CSi (F-43m, cubic), As dopant on the Si sublattice at the C-core Lomer dislocation (pure edge), Burgers vector 1/2⟨110⟩, line along ⟨110⟩, glide plane (001), core structure: 5/7 ring, one defect per 12.3 Å of line
functional: r²SCAN
remark: the crystal between the cell's cores is strongly sheared
distance from As to its nearest atom (at the core, charge +1): 1.91 Å
Löwdin charge of As (at the core, charge +1): 1.08 e
distance of its best site from the core's centre (charge +1): 2.2 Å
excess Voronoi volume of its best site in the clean core (charge +1): 8.5 %